Relaxed structures from a DFT study of Be on Si's site at the Si core of the Lomer edge dislocation in SiC (F-43m)

They can include metastable forms and reference structures, such as a clean host or a free molecule. Learned potentials proposed many of the starting structures, and made any amorphous part.

The defect in the dipole's cell (BeC280Si279, charge +1, net moment 1 μB), relaxed in r2SCAN:
560
Lattice="15.3561 -15.482 -1.5404 15.3562 15.482 1.5401 0 0 12.3218" pbc="T T T"
Si 15.315 -13.822 0.001
C 13.915 -12.655 0
C 16.969 -12.728 0
Si 15.75 -9.401 0
Si 18.831 -9.445 0
Si 12.738 -9.323 0.001
Si 9.727 -9.21 0.001
C 20.432 -8.353 0
C 14.277 -8.269 0
C 17.315 -8.309 0
C 8.186 -8.196 0
C 11.269 -8.209 0.001
Si 6.652 -5.155 -0.003
Si 9.719 -5.163 -0.001
Si 12.738 -5.08 0.002
Si 15.737 -4.996 0.002
Si 18.823 -4.95 0
Si 21.966 -4.879 0
Si 25.121 -4.878 0
C 8.191 -4.164 -0.011
C 5.18 -4.053 -0.002
C 11.195 -4.064 0.005
C 14.166 -3.914 0.004
C 17.215 -3.863 0
C 20.338 -3.791 0
C 26.748 -3.79 0
C 23.543 -3.692 0
Si 7.028 -1.05 -0.015
Si 9.326 -1.027 0.018
Si 4.184 -0.677 0.001
Si 12.191 -0.67 0.007
Si 1.129 -0.583 0
Si 15.248 -0.582 0.002
Si 18.353 -0.516 0
Si 28.733 -0.517 0
Si 21.548 -0.365 0
Si 25.536 -0.366 0
C 15.067 -14.907 1.54
Si 14.074 -11.567 1.541
Si 17.126 -11.634 1.54
C 18.761 -10.564 1.54
C 15.665 -10.493 1.54
C 12.676 -10.377 1.541
Si 8.186 -7.184 1.54
Si 11.271 -7.189 1.54
Si 14.289 -7.201 1.541
Si 17.328 -7.196 1.541
Si 20.436 -7.203 1.54
Si 23.544 -7.205 1.54
C 6.642 -6.172 1.538
C 9.732 -6.176 1.54
C 12.777 -6.122 1.541
C 15.789 -6.087 1.541
C 18.867 -6.076 1.54
C 21.988 -6.034 1.54
Si 8.184 -3.172 1.538
Si 5.253 -3.016 1.541
Si 11.124 -3.017 1.544
Si 14.041 -2.823 1.541
Si 17.096 -2.76 1.54
Si 20.255 -2.667 1.54
Si 26.831 -2.667 1.54
Si 23.543 -2.537 1.54
C 6.77 -2.045 1.542
C 9.605 -2.049 1.541
C 3.93 -1.757 1.541
C 12.443 -1.759 1.539
C 15.462 -1.671 1.54
C 18.557 -1.612 1.54
C 28.529 -1.611 1.541
C 21.769 -1.48 1.54
C 25.316 -1.48 1.54
Si 6.238 1.434 1.54
Si 10.136 1.443 1.545
Si 3.052 1.597 1.541
Si 13.324 1.601 1.542
Si 16.415 1.663 1.541
Si 19.436 1.758 1.54
Si 27.648 1.755 1.541
Si 22.253 2.084 1.54
Si 24.831 2.083 1.541
C 8.189 2.412 1.541
C 4.782 2.654 1.541
C 11.592 2.658 1.541
C 14.759 2.757 1.54
C 17.813 2.83 1.54
C 20.699 3.047 1.54
C 26.385 3.046 1.541
C 23.542 3.321 1.541
Si 6.623 5.949 1.541
Si 9.753 5.951 1.542
Si 12.901 6.042 1.54
Si 15.982 6.085 1.54
Si 18.992 6.162 1.54
Si 22 6.273 1.541
C 8.187 7.114 1.541
C 11.299 7.132 1.541
C 14.416 7.178 1.54
C 17.453 7.218 1.54
C 20.46 7.275 1.54
Si 18.998 10.413 1.538
Si 12.911 10.535 1.541
Si 16 10.493 1.54
C 14.517 11.623 1.54
C 17.567 11.577 1.541
Si 15.315 -13.822 3.081
C 13.915 -12.655 3.081
C 16.969 -12.728 3.08
Si 15.75 -9.401 3.08
Si 18.831 -9.445 3.08
Si 12.737 -9.322 3.081
Si 9.727 -9.209 3.081
C 20.432 -8.353 3.08
C 14.276 -8.269 3.08
C 17.315 -8.309 3.08
C 8.186 -8.195 3.081
C 11.268 -8.208 3.081
Si 6.649 -5.16 3.081
Si 9.724 -5.162 3.081
Si 12.736 -5.075 3.08
Si 15.733 -4.992 3.08
Si 18.821 -4.949 3.08
Si 21.966 -4.879 3.08
Si 25.121 -4.878 3.08
C 8.187 -4.174 3.081
C 5.177 -4.058 3.081
C 11.197 -4.062 3.08
C 14.163 -3.908 3.08
C 17.214 -3.861 3.08
C 20.338 -3.791 3.08
C 26.748 -3.79 3.081
C 23.543 -3.692 3.08
Si 7.036 -1.04 3.08
Si 9.335 -1.037 3.081
Si 4.181 -0.677 3.081
Si 12.195 -0.675 3.08
Si 1.127 -0.583 3.081
Si 15.249 -0.582 3.08
Si 18.353 -0.516 3.08
Si 28.732 -0.517 3.081
Si 21.548 -0.365 3.08
Si 25.536 -0.366 3.081
C 5.899 0.379 3.08
C 10.476 0.378 3.08
C 2.8 0.515 3.08
C 13.574 0.515 3.08
C 16.662 0.576 3.08
C 19.759 0.672 3.08
C 27.326 0.672 3.081
C 22.724 1.067 3.08
C 24.36 1.067 3.081
Si 8.188 3.582 3.081
Si 4.911 3.761 3.08
Si 11.466 3.766 3.08
Si 14.606 3.852 3.08
Si 17.656 3.918 3.081
Si 20.607 4.099 3.081
Si 26.477 4.097 3.081
Si 23.542 4.285 3.081
C 6.597 4.784 3.08
C 9.778 4.787 3.081
C 12.97 4.923 3.081
C 16.065 4.993 3.081
C 19.053 5.108 3.081
C 22.012 5.269 3.081
C 25.073 5.268 3.081
Si 11.296 8.281 3.081
Si 14.405 8.29 3.081
Si 17.443 8.287 3.08
Si 20.458 8.298 3.079
C 9.742 9.449 3.081
C 12.864 9.409 3.081
C 15.943 9.4 3.081
C 18.953 9.366 3.079
Si 14.636 12.723 3.081
Si 17.692 12.66 3.081
C 16.268 13.813 3.081
C 15.068 -14.907 4.621
Si 14.075 -11.568 4.621
Si 17.128 -11.635 4.62
C 18.763 -10.565 4.621
C 15.666 -10.494 4.621
C 12.676 -10.377 4.621
Si 8.185 -7.184 4.622
Si 11.271 -7.189 4.621
Si 14.289 -7.201 4.62
Si 17.328 -7.196 4.62
Si 20.436 -7.204 4.62
Si 23.543 -7.205 4.62
C 6.642 -6.172 4.623
C 9.732 -6.175 4.622
C 12.777 -6.122 4.62
C 15.789 -6.087 4.619
C 18.867 -6.077 4.62
C 21.988 -6.035 4.62
Si 8.185 -3.172 4.623
Si 5.253 -3.015 4.621
Si 11.124 -3.017 4.616
Si 14.041 -2.823 4.619
Si 17.096 -2.76 4.62
Si 20.255 -2.667 4.62
Si 26.831 -2.667 4.621
Si 23.543 -2.537 4.621
C 6.771 -2.044 4.619
C 9.605 -2.049 4.62
C 3.93 -1.757 4.62
C 12.443 -1.759 4.621
C 15.462 -1.671 4.621
C 18.557 -1.612 4.621
C 28.529 -1.611 4.621
C 21.769 -1.48 4.621
C 25.316 -1.48 4.621
Si 6.238 1.434 4.621
Si 10.136 1.443 4.616
Si 3.052 1.597 4.62
Si 13.324 1.601 4.619
Si 16.415 1.663 4.62
Si 19.436 1.758 4.62
Si 27.648 1.756 4.621
Si 22.253 2.084 4.62
Si 24.831 2.083 4.621
C 8.189 2.412 4.62
C 4.782 2.654 4.62
C 11.592 2.658 4.62
C 14.759 2.757 4.621
C 17.813 2.83 4.621
C 20.699 3.047 4.621
C 26.385 3.046 4.621
C 23.542 3.321 4.621
Si 6.623 5.949 4.62
Si 9.753 5.951 4.62
Si 12.901 6.042 4.621
Si 15.982 6.086 4.621
Si 18.992 6.164 4.621
Si 22 6.274 4.621
C 8.187 7.114 4.62
C 11.299 7.132 4.62
C 14.416 7.178 4.621
C 17.454 7.219 4.621
C 20.461 7.278 4.621
Si 18.996 10.41 4.621
Si 12.91 10.535 4.621
Si 15.999 10.493 4.621
C 14.517 11.623 4.621
C 17.566 11.577 4.621
Si 9.326 -1.027 6.144
Si 15.318 -13.823 6.161
C 13.917 -12.655 6.161
C 16.972 -12.729 6.161
Si 15.751 -9.401 6.161
Si 18.832 -9.446 6.161
Si 12.738 -9.323 6.161
Si 9.727 -9.21 6.161
C 20.433 -8.354 6.161
C 14.277 -8.269 6.16
C 17.316 -8.309 6.16
C 8.186 -8.196 6.161
C 11.27 -8.21 6.161
Si 6.652 -5.155 6.165
Si 9.719 -5.163 6.163
Si 12.738 -5.08 6.159
Si 15.736 -4.996 6.158
Si 18.823 -4.95 6.16
Si 21.966 -4.879 6.161
Si 25.121 -4.878 6.161
C 8.19 -4.164 6.172
C 5.18 -4.053 6.163
C 11.195 -4.064 6.156
C 14.166 -3.914 6.156
C 17.215 -3.863 6.16
C 20.338 -3.791 6.161
C 26.748 -3.79 6.161
C 23.543 -3.692 6.161
Si 7.028 -1.049 6.176
Si 4.184 -0.677 6.161
Si 12.191 -0.67 6.154
Si 1.129 -0.583 6.162
Si 15.248 -0.582 6.159
Si 18.353 -0.516 6.16
Si 28.733 -0.517 6.161
Si 21.548 -0.365 6.161
Si 25.536 -0.366 6.161
C 5.897 0.377 6.154
C 10.467 0.385 6.163
C 2.801 0.515 6.161
C 13.569 0.515 6.162
C 16.659 0.576 6.161
C 19.758 0.672 6.161
C 27.326 0.672 6.161
C 22.724 1.067 6.161
C 24.36 1.067 6.161
Si 8.184 3.59 6.156
Si 4.914 3.757 6.161
Si 11.462 3.766 6.159
Si 14.603 3.851 6.161
Si 17.655 3.918 6.161
Si 20.606 4.099 6.161
Si 26.477 4.097 6.161
Si 23.542 4.285 6.161
C 6.596 4.786 6.159
C 9.777 4.79 6.159
C 12.967 4.922 6.162
C 16.064 4.992 6.162
C 19.052 5.108 6.161
C 22.012 5.269 6.161
C 25.073 5.268 6.161
Si 11.296 8.281 6.161
Si 14.405 8.29 6.162
Si 17.443 8.287 6.162
Si 20.458 8.298 6.163
C 9.742 9.448 6.161
C 12.864 9.409 6.161
C 15.943 9.4 6.162
C 18.953 9.366 6.163
Si 14.636 12.723 6.161
Si 17.692 12.66 6.161
C 16.268 13.813 6.161
C 15.073 -14.906 7.701
Si 14.075 -11.568 7.701
Si 17.129 -11.636 7.701
C 18.764 -10.567 7.701
C 15.666 -10.494 7.701
C 12.677 -10.377 7.701
Si 8.185 -7.186 7.702
Si 11.272 -7.191 7.701
Si 14.29 -7.202 7.7
Si 17.329 -7.197 7.701
Si 20.437 -7.205 7.701
Si 23.544 -7.205 7.701
C 6.641 -6.175 7.702
C 9.733 -6.178 7.701
C 12.778 -6.122 7.7
C 15.789 -6.087 7.7
C 18.868 -6.077 7.701
C 21.988 -6.035 7.701
Si 8.16 -3.156 7.722
Si 5.272 -3 7.706
Si 11.136 -3.043 7.693
Si 14.057 -2.84 7.694
Si 17.101 -2.763 7.7
Si 20.257 -2.667 7.701
Si 26.832 -2.667 7.701
Si 23.543 -2.538 7.701
C 6.785 -2.017 7.715
C 9.604 -2.045 7.694
C 3.931 -1.755 7.7
C 12.451 -1.779 7.688
C 15.463 -1.674 7.7
C 18.557 -1.612 7.701
C 28.53 -1.611 7.701
C 21.77 -1.48 7.701
C 25.316 -1.48 7.701
Si 6.242 1.397 7.716
Si 10.073 1.479 7.67
Si 3.061 1.597 7.7
Si 13.304 1.605 7.693
Si 16.409 1.663 7.699
Si 19.434 1.758 7.701
Si 27.649 1.755 7.701
Si 22.252 2.084 7.701
Si 24.83 2.083 7.701
C 8.195 2.424 7.691
C 4.788 2.647 7.7
C 11.573 2.653 7.702
C 14.749 2.754 7.702
C 17.809 2.829 7.701
C 20.698 3.047 7.701
C 26.385 3.045 7.701
C 23.542 3.321 7.701
Si 6.623 5.947 7.701
Si 9.752 5.952 7.7
Si 12.9 6.041 7.702
Si 15.981 6.085 7.702
Si 18.991 6.162 7.701
Si 22 6.273 7.701
C 8.187 7.113 7.701
C 11.298 7.132 7.701
C 14.415 7.178 7.702
C 17.453 7.218 7.702
C 20.46 7.275 7.702
Si 18.998 10.414 7.704
Si 12.911 10.535 7.701
Si 16 10.493 7.702
C 14.517 11.623 7.702
C 17.567 11.577 7.702
Si 15.318 -13.823 9.242
C 13.916 -12.655 9.241
C 16.972 -12.729 9.241
Si 15.751 -9.401 9.241
Si 18.832 -9.446 9.241
Si 12.738 -9.324 9.242
Si 9.728 -9.211 9.242
C 20.433 -8.354 9.241
C 14.277 -8.269 9.241
C 17.316 -8.309 9.241
C 8.186 -8.197 9.242
C 11.27 -8.21 9.241
Si 6.646 -5.16 9.242
Si 9.721 -5.168 9.242
Si 12.74 -5.083 9.241
Si 15.738 -4.997 9.241
Si 18.823 -4.951 9.241
Si 21.967 -4.879 9.241
Si 25.121 -4.878 9.241
C 8.188 -4.176 9.242
C 5.18 -4.053 9.242
C 11.197 -4.065 9.241
C 14.166 -3.914 9.241
C 17.215 -3.863 9.241
C 20.339 -3.791 9.241
C 26.749 -3.79 9.242
C 23.543 -3.692 9.241
Be 6.712 -1.186 9.243
Si 9.563 -1.143 9.242
Si 12.274 -0.756 9.241
Si 4.208 -0.677 9.242
Si 1.135 -0.585 9.242
Si 15.258 -0.594 9.241
Si 18.354 -0.518 9.241
Si 28.735 -0.518 9.242
Si 21.548 -0.366 9.241
Si 25.536 -0.367 9.242
C 5.934 0.358 9.241
C 2.811 0.517 9.241
C 10.282 0.454 9.241
C 13.545 0.523 9.241
C 16.654 0.578 9.241
C 19.756 0.673 9.241
C 27.328 0.672 9.242
C 22.723 1.067 9.241
C 24.36 1.067 9.242
Si 8.19 3.588 9.241
Si 4.915 3.752 9.241
Si 11.457 3.766 9.242
Si 14.6 3.851 9.241
Si 17.653 3.918 9.241
Si 20.606 4.098 9.241
Si 26.477 4.096 9.242
Si 23.542 4.285 9.241
C 6.598 4.782 9.241
C 9.776 4.791 9.242
C 12.964 4.92 9.241
C 16.062 4.991 9.242
C 19.051 5.107 9.242
C 22.011 5.268 9.241
C 25.073 5.267 9.242
Si 11.296 8.281 9.242
Si 14.405 8.29 9.242
Si 17.443 8.287 9.242
Si 20.457 8.296 9.242
C 9.742 9.448 9.242
C 12.864 9.409 9.242
C 15.943 9.401 9.242
C 18.953 9.366 9.243
Si 14.637 12.723 9.242
Si 17.696 12.66 9.242
C 16.271 13.814 9.242
C 15.068 -14.907 10.782
Si 14.075 -11.568 10.782
Si 17.128 -11.636 10.782
C 18.763 -10.566 10.78
C 15.666 -10.494 10.781
C 12.677 -10.377 10.782
Si 8.185 -7.186 10.782
Si 11.272 -7.191 10.782
Si 14.29 -7.202 10.782
Si 17.329 -7.197 10.781
Si 20.437 -7.204 10.781
Si 23.544 -7.205 10.782
C 6.641 -6.175 10.782
C 9.733 -6.178 10.782
C 12.778 -6.122 10.782
C 15.789 -6.087 10.782
C 18.868 -6.077 10.781
C 21.988 -6.035 10.782
Si 8.159 -3.156 10.761
Si 5.272 -3 10.778
Si 11.136 -3.043 10.79
Si 14.057 -2.84 10.788
Si 17.101 -2.763 10.782
Si 20.257 -2.667 10.781
Si 26.832 -2.667 10.782
Si 23.543 -2.538 10.782
C 6.784 -2.017 10.768
C 9.604 -2.045 10.789
C 3.931 -1.755 10.783
C 12.451 -1.779 10.795
C 15.463 -1.674 10.783
C 18.557 -1.612 10.781
C 28.53 -1.611 10.782
C 21.77 -1.48 10.781
C 25.316 -1.48 10.782
Si 6.244 1.396 10.767
Si 10.073 1.479 10.812
Si 3.062 1.597 10.782
Si 13.304 1.605 10.789
Si 16.409 1.663 10.783
Si 19.434 1.758 10.782
Si 27.649 1.755 10.782
Si 22.252 2.084 10.782
Si 24.831 2.083 10.782
C 8.195 2.424 10.792
C 4.788 2.647 10.782
C 11.573 2.653 10.781
C 14.749 2.754 10.78
C 17.809 2.829 10.781
C 20.698 3.046 10.782
C 26.385 3.045 10.782
C 23.542 3.321 10.782
Si 6.623 5.947 10.782
Si 9.752 5.952 10.783
Si 12.9 6.041 10.782
Si 15.981 6.085 10.781
Si 18.991 6.162 10.782
Si 22 6.273 10.782
C 8.187 7.113 10.782
C 11.298 7.132 10.782
C 14.415 7.178 10.782
C 17.453 7.217 10.782
C 20.46 7.275 10.782
Si 19 10.414 10.782
Si 12.911 10.535 10.782
Si 16.001 10.494 10.782
C 14.518 11.623 10.782
C 17.568 11.578 10.782
C 5.898 0.377 12.328
C 10.467 0.385 12.32
C 2.802 0.515 12.322
C 13.569 0.515 12.321
C 16.659 0.576 12.321
C 19.758 0.673 12.322
C 27.326 0.672 12.322
C 22.724 1.067 12.322
C 24.36 1.067 12.322
Si 8.184 3.59 12.327
Si 4.914 3.757 12.322
Si 11.462 3.766 12.324
Si 14.603 3.851 12.322
Si 17.654 3.918 12.322
Si 20.606 4.098 12.322
Si 26.477 4.096 12.322
Si 23.542 4.285 12.322
C 6.596 4.786 12.324
C 9.777 4.79 12.324
C 12.967 4.922 12.321
C 16.063 4.991 12.321
C 19.052 5.107 12.322
C 22.012 5.268 12.322
C 25.073 5.268 12.322
Si 11.296 8.281 12.322
Si 14.405 8.29 12.322
Si 17.443 8.287 12.322
Si 20.457 8.296 12.322
C 9.743 9.448 12.322
C 12.864 9.409 12.322
C 15.943 9.401 12.322
C 18.954 9.366 12.321
Si 14.637 12.723 12.322
Si 17.696 12.66 12.323
C 16.271 13.814 12.322
